Computed values

Within RPBE on r2SCAN geometries, Hf diffusion by exchange with a vacancy in Ni$_{2}$Si [Pnma] (Ni sublattice, paired with V_Ni, lattice parameters b < a < c) (remark: the same calculation in r2SCAN missed its lab check) is found to have an activation energy of diffusion at a fixed vacancy concentration of 1.38 eV.